Computed values

When the reaction N-H* + BCl3 → N-BCl2* + HCl (first ligand exchange) on (101)-oriented alpha-cristobalite SiO₂ with a surface concentration of 4.9 NH₂/nm2 (1.63 nm² cell) is calculated with transition-state theory on RPBE//r2SCAN+rVV10 (remark: r2SCAN+rVV10 missed its lab check on barriers; the surface is metastable, as it has a lower form), the common logarithm of the rate coefficient in s⁻¹ for reaction from the adsorbed state at T = 100 °C is 5.3, the common logarithm of the rate coefficient in s⁻¹ for reaction from the adsorbed state at T = 200 °C is 6.9, the common logarithm of the rate coefficient in s⁻¹ for reaction from the adsorbed state at T = 300 °C is 8.0 and the common logarithm of the rate coefficient in s⁻¹ for reaction from the adsorbed state at T = 400 °C is 8.7.
We ran RPBE//rev-vdW-DF2 on the decomposition of surface-bound OC(O)CHC(O)O to surface-bound OC(O)CC(O)O and hydrogen adatom on Pt(111) (remark: not checked against measurements) and found that its reaction energy for separately adsorbed reactants and products is -0.03 eV.